{"compound": "2H-AlN", "system": "chromium on the aluminum site (Cr_Al), charge -2, spin 5/2, about C3v symmetry, nucleus: Cr with 4 N at 2.13 to 2.15 Å, part of the defect and with the most spin", "method": "HSE06 hybrid DFT", "remark": "transition-metal guests' couplings missed their lab check; the orbital term is left out, and may be large", "weakest principal component of the chromium-53 hyperfine interaction [MHz]": 19.4, "intermediate-magnitude principal value of the ⁵³Cr hyperfine tensor [MHz]": 19.8, "largest-magnitude principal value of the ⁵³Cr hyperfine tensor [MHz]": 19.8, "core spin-polarisation contribution to the ⁵³Cr Fermi contact term [MHz]": 44.3}